Calculations on AlPt<sub>3</sub> (#127) with DFT-r2SCAN yield a density of states within about 0.4 eV of the Fermi energy of 0.514 states/eV per atom.
Calculations on the NiTeS<sub>2</sub>(11-20) surface (#166) (6.8 Å thick film) with DFT-PBEsol yield a computed E<sub>g</sub> of 0.0 eV.
With DFT-HSE06, we obtain for the (110) surface of NbW3 (Fm-3m) (4.5 Å film) a computed E<sub>g</sub> of 0.0 eV.
With AM05, we obtain for a neutral Ga vacancy in Fe2GaAl (Fm-3m) (32-atom cell) (remark: doubtful) a total magnetic moment per cell of 12.68 μ_B.
With mBEEF, we obtain for the Al<sub>5</sub>Co<sub>4</sub>Ta(110) surface (#123) (6.0 Å thick film) a computed E<sub>g</sub> of 0.0 eV.
Calculations on Sr3PbBa2B2N6 (I4mm) with vdW-DF3-opt1 yield a formation energy referenced to the P4/mmm phases of Sr<sub>2</sub>BaBN<sub>3</sub> and Pb<sub>2</sub>BaBN<sub>3</sub> of -34.38 meV atom⁻¹.
Calculations on In incorporated on the Ga sublattice (In<sub>Ga</sub>) in 2H-GaAs (1 out of 18) with DFT-HSE06 (remark: doubtful: it includes the strain energy of another functional's geometry) yield a substitutional energy of 0.4 eV.
With rVV10, we obtain for a neutral native La interstitial (La<sub>i</sub>) in La<sub>2</sub>H<sub>2</sub>Cl<sub>3</sub>I (#156) (32-atom host supercell) (remark: doubtful: the moment doesn't fit the electron count, so bands are partly filled on this k-mesh) a computed largest energy gap near the Fermi level of 2.984 eV and a computed energy gap between occupied and unoccupied states of 0.000 eV.